Relaxed structures from a DFT study of the aqueous oxidation of the Si-Si bond of Si(SiH3)F2-SiH3 (a cluster model of silicon) by HO2⁻; 1 further explicit water, multistep oxidation

They can include metastable forms and fragments. Learned potentials proposed many of the starting structures.

The reactants' complex (2 F, 9 H, 3 O and 3 Si atoms, charge -1, singlet), relaxed in B3LYP-D4 in a continuum of water:
17
pbc="F F F"
F -0.176 1.4 2.616
Si -0.196 0.659 1.141
F -0.435 -0.885 1.612
Si -2.097 1.5 0.052
Si 1.983 0.912 0.299
O -0.833 -1.774 -1.416
O -0.143 -0.501 -1.176
O 0.969 -3.385 -0.497
H -3.004 0.387 -0.323
H -1.672 2.227 -1.172
H -2.841 2.447 0.925
H 2.65 -0.412 0.223
H 2.781 1.793 1.195
H 1.943 1.534 -1.048
H -0.253 -0.013 -2.008
H 0.246 -2.752 -0.853
H 1.079 -3.136 0.431

The products' complex (2 F, 9 H, 3 O and 3 Si atoms, charge -1, singlet), relaxed in B3LYP-D4 in a continuum of water:
17
pbc="F F F"
F -0.044 1.133 -1.466
Si -0.031 0.014 -0.163
F 0.052 -1.141 1.186
Si 0.328 1.692 1.441
Si -2.62 -1.556 0.187
O 3.307 0.598 -2.059
O -1.589 -0.488 -0.521
O 1.226 -0.817 -0.93
H 1.615 1.472 2.165
H -0.742 1.663 2.482
H 0.37 3.085 0.912
H -2.911 -1.194 1.596
H -2.103 -2.947 0.138
H -3.888 -1.502 -0.583
H 2.549 0.103 -1.667
H 2.935 1.46 -2.297
H 1.546 -1.576 -0.419

An intermediate (2 F, 9 H, 3 O and 3 Si atoms, charge -1, singlet), relaxed in B3LYP-D4 in a continuum of water:
17
pbc="F F F"
F 0.964 2.848 0.345
Si 0.112 1.464 -0.139
F -0.644 2.223 -1.395
Si 2.012 0.186 -0.654
Si -1.158 1.243 1.823
O -0.637 -1.229 0.152
O -0.95 -0.228 -0.866
O 0.048 -3.354 -1.197
H 3.076 1.095 -1.172
H 1.79 -0.868 -1.673
H 2.556 -0.441 0.581
H -0.406 0.507 2.874
H -1.433 2.603 2.374
H -2.471 0.582 1.607
H -1.922 -0.15 -0.85
H -0.231 -2.526 -0.681
H -0.707 -3.956 -1.129

An intermediate (2 F, 9 H, 3 O and 3 Si atoms, charge -1, singlet), relaxed in B3LYP-D4 in a continuum of water:
17
pbc="F F F"
F 1.193 2.643 0.754
Si 0.297 1.539 -0.087
F -0.404 2.539 -1.193
Si 1.902 0.267 -1.27
Si -1.337 0.64 1.379
O -1.281 -0.935 0.245
O -1.152 -0.522 -1.142
O 0.27 -3.096 0.662
H 3.243 0.913 -1.215
H 1.516 0.132 -2.7
H 2.03 -1.092 -0.685
H -1.117 -0.385 2.451
H -1.26 1.858 2.34
H -2.74 0.909 0.931
H -2.064 -0.293 -1.398
H -0.27 -2.279 0.493
H 1.175 -2.838 0.434

An intermediate (2 F, 9 H, 3 O and 3 Si atoms, charge -1, singlet), relaxed in B3LYP-D4 in a continuum of water:
17
pbc="F F F"
F 0.499 -1.602 1.839
Si 0.273 -0.587 0.434
F 1.927 -0.441 0.296
Si -0.633 -2.394 -0.781
Si -0.914 0.918 1.827
O 0.604 0.189 -2.157
O 0.024 0.631 -0.886
O 1.36 3.005 -0.464
H -1.49 -3.242 0.097
H -1.477 -1.994 -1.941
H 0.437 -3.292 -1.307
H -1.469 2.14 1.184
H -0.036 1.369 2.946
H -2.062 0.201 2.454
H -0.175 0.206 -2.741
H 0.887 2.152 -0.617
H 2.248 2.742 -0.183
